Computed values

* NiPt (space group Pmma), (001) surface: r2SCAN E_surf 1.77 J/m²
* La2Zn2BN3 (space group Pmma): r2SCAN net magnetization 0.00 μB per atom
* Ti4Ta7Mn (space group P42/mmc): r²SCAN+DMFT at 600 K with a fixed double counting magnetic-ion PDOS normalized to the total DOS at the poorer DMFT gap edge (0 when the gap is absent or determined by a wide band) 0.00 %
* wurtzite-stannite Cu2MgSnS4: r²SCAN+rVV10 net magnetization 0.00 μB per atom